DFT results

GW (G0W0 from r2SCAN) predicts that Sr2Al2Se5 [Ima2] has a calculated direct gap Eg,dir of 1.392 eV.

HSE06+D3(BJ) predicts that La2O5Se [Aem2] has a calculated direct gap Eg,dir of 5.037 eV.

r2SCAN0 gives AlGeTaO6 [P42nm] (+1% uniaxial strain along [001]) a calculated direct gap Eg,dir of 4.822 eV.

DFT-HSE06 gives Br4In2Sn [C2/m] a calculated direct gap Eg,dir of 2.412 eV.